Simulation summary

compound, symmetry, case, theory, result
AgCu₂AsSe₄, "I4̄2m, tetragonal", -, PBEsol, min. optical phonon freq. at Γ (imag. as negative) 27.00 1/cm
KScS₂, "P6₃/mmc, hexagonal", -, LDA, min. optical phonon freq. at Γ (imag. as negative) 65.61 1/cm; mean electronic dielectric constant ε∞ 6.120; n∞ (orientational average) 2.474; birefringence Δn (ne − no) -0.422
Rh₅Pd₄, "I4/mmm, tetragonal", -, MACE-MPA-0 (machine-learned potential), min. optical phonon freq. at Γ (imag. as negative) 115.6 1/cm
CaY₃Ga₈, "R3m, rhombohedral", -, PET-OMAD-S (machine-learned potential), min. optical phonon freq. at Γ (imag. as negative) 77.32 1/cm
Zr₄SnC₂Se, "P6̄m2, hexagonal", -, SevenNet-l3i5 (machine-learned potential), min. optical phonon freq. at Γ (imag. as negative) 66.52 1/cm
C2H7N3O2, P-1, at 3 GPa, PET-OMAD-S+D3(BJ) (machine-learned potential), min. optical phonon freq. at Γ (imag. as negative) 80.64 1/cm
BaMgCu₂P₂, "P3̄m1, trigonal", -, SevenNet-0 (machine-learned potential), min. optical phonon freq. at Γ (imag. as negative) 69.33 1/cm
SrRuO₃, "P2₁/m, monoclinic", -, PBEsol, min. optical phonon freq. at Γ (imag. as negative) 113.4 1/cm